Al6P3Sb2As (space group C2); GGA-PBE; m_h* (harmonic average over directions) 0.279 m0; arithmetic mean of the Voigt and Reuss shear moduli 38.35 GPa; Young's modulus (Voigt–Reuss–Hill average) 96.46 GPa; maximum phonon frequency at Γ (simulation cell) 387.3 cm-1; excess enthalpy over a mechanical mixture of P-4m2 Al2PSb and P-4m2 Al2PAs 5.188 meV per atom
TiMo intermetallic (space group Cmmm), (1 0 0) surface plane, thickness t = 10.9 Å; SevenNet-0 (machine-learned potential); surface energy σ 2.4 J/m2
AsIn4P2Sb (space group Amm2), neutral In_Sb, vs. pure elements, 32 atoms/cell; GGA-PBE; ΔE_f 1.3 eV
CGeSi2 (space group P1), neutral Va_C (site 2 of 3), vs. pure elements, 36 atoms/cell; MS2 (remark: doubtful: it includes the strain energy of another functional's geometry); ΔE_f 2.0 eV
KYS2 (potassium yttrium sulfide) (space group R-3m), As_S, 25% As-doped; GGA-PBE; unit-cell edge length a 4.018 Å; lattice constant c 23.13 Å; mean dopant–neighbour distance over the 3 closest atoms 2.992 Å; ΔV/V (per-atom volumes) 2.995 %
WMoS3Te (space group P3m1); PBE+D3(BJ); unit-cell edge length a 3.228 Å; lattice constant c 12.51 Å
Br6GeZn (space group R3), freestanding sheet, 1 monolayer; PBE+D3(BJ); conduction band minimum below the vacuum level 5.4 eV
AsGa2N (space group P3m1); r²SCAN; cell volume per atom 17 Å3/atom
ScTaGe4 (scandium tantalum germanide) (space group F222); MACE-MPA-0 (machine-learned potential); cell volume per atom 17 Å3/atom
TaTiSi2 (tantalum titanium silicide) (space group Cmmm), (1 0 0) surface plane, thickness t = 5.4 Å; GGA-PBE; average nearest-neighbor distance 2.598 Å; film thickness measured between the outermost atomic centers 3.708 Å; minimum atomic pair distance r_min 2.539 Å
Ru3RhAl4 intermetallic (space group Im-3m); GGA-PBEsol; electronic DOS in a window of about ±0.4 eV centered on the Fermi energy 0.653 states/eV per atom
InAl4N5 (indium aluminum nitride) (space group R3m), neutral Va_In, calculated in a cell of 40 atoms; GGA-PBEsol; mean outward displacement of first-shell atoms from the defect site 0.025 Å; maximum atomic displacement in the host lattice 0.180 Å
MoSeTe3W (space group C2/m); rev-vdW-DF2 (remark: doubtful); m_h* (harmonic average over directions) 1.726 m0
alpha-quartz GeO2, (0001) surface plane, thickness t = 5.8 Å; GGA-PBE; surface energy σ 1.6 J/m2
HfZr2O6 (hafnium zirconium oxide) (space group C2); GGA-PBEsol; unit-cell edge length a 10.67 Å; b 6.191 Å; lattice constant c 6.780 Å; ρ_calc 3.389 g cm⁻³; average nearest-neighbor distance 1.946 Å; cell angle beta (conventional cell) 90.00 °
GaInN6ScY3 (space group Cm); MACE-MPA-0 (machine-learned potential); arithmetic mean of the Voigt and Reuss shear moduli 61.05 GPa; Young's modulus (Voigt–Reuss–Hill average) 156.7 GPa; maximum phonon frequency at Γ (simulation cell) 557.8 cm-1; ν (Hill average) 0.283; polycrystalline P-wave velocity 5.748 km s⁻¹; isotropic aggregate V_S 3.160 km s⁻¹
body-centered cubic Au, (1 1 0) surface plane, thickness t = 6.9 Å; GGA-PBEsol; surface energy σ 1.1 J/m2 [experiment: Au (fcc, Fm-3m): mean surface energy = 1.4 J/m²]
Ta2C (tantalum carbide), thin film exposing the (10-10) face, approximately 8 Å thick, with V on the outermost Ta sites; LDA; electronic DOS in a window of about ±0.2 eV centered on the Fermi energy 0.833 states/eV per atom; spin polarization ratio near the Fermi energy 14.93 %; maximum local spin moment 1.181 μ_B
NiPt intermetallic (space group R-3m), (11-20) surface plane, thickness t = 6.8 Å; MACE-MPA-0 (machine-learned potential); surface energy σ 2.0 J/m2
WTiC2 (tungsten titanium carbide), thin film exposing the (11-20) face, film thickness ~8 Å, {110}-oriented with respect to the parent cubic axes; GGA-PBE; electronic DOS in a window of about ±0.2 eV centered on the Fermi energy 0.509 states/eV per atom
As3NSi3 (space group P6_3/m); HSE06@PBE; computed direct band gap 1.868 eV
Ga2AlP3 (space group I-4m2), neutral O interstitial, 30-atom cell; GGA-PBEsol; computed max. energy gap near E_F 1.480 eV; computed energy separation between the highest filled and lowest empty states 1.480 eV
TiSi2 (titanium silicide), thin film exposing the (001) face, approximately 11 Å thick, with Ta on the outermost Ti sites; r²SCAN; work function Φ 4.2 eV
As3LaO9 (space group C222_1); HSE06@PBE; computed max. energy gap near E_F 4.803 eV; computed energy separation between the highest filled and lowest empty states 4.803 eV
BiSb3Se3Te3 (space group Pm), freestanding sheet, layer count 2; HSE06@PBE (remark: doubtful); valence band maximum below the vacuum level 4.8 eV
AlAs2Ga3P2 (space group Cm), (0 1 0) surface plane, thickness t = 9.8 Å; GGA-PBE; valence band maximum below the vacuum level 5.2 eV
Br3I3Na2Re, freestanding sheet; r²SCAN; conduction band minimum below the vacuum level 4.9 eV
W2Mo2S5Se3 (space group P3m1), neutral W interstitial, 48-atom cell; rVV10 (remark: doubtful: a label or description may not fit the structure that was computed); computed energy separation between the highest filled and lowest empty states 0.000 eV
As2Ga3Sb (space group I-4m2), (1 0 0) surface plane, thickness t = 6.2 Å; GGA-PBEsol; work function Φ 4.8 eV
Na3LiI4 (sodium lithium iodide) (space group R-3m), (10-10) surface plane, thickness t = 6.5 Å; PET-OMat-S (machine-learned potential); surface energy σ 0.2 J/m2
TaSnS4 (tantalum tin sulfide) (space group P2/m); optB88-vdW; electronic DOS in a window of about ±0.2 eV centered on the Fermi energy 0.394 states/eV per atom; arithmetic mean of the Voigt and Reuss shear moduli 24.51 GPa; Young's modulus (Voigt–Reuss–Hill average) 60.45 GPa; ν (Hill average) 0.233
Y2AuCuSb4 (yttrium gold copper antimonide) (space group P-4m2), neutral Au_Sb (site 3 of 3), calculated in a cell of 32 atoms; PW91; electronic DOS in a window of about ±0.4 eV centered on the Fermi energy 0.317 states/eV per atom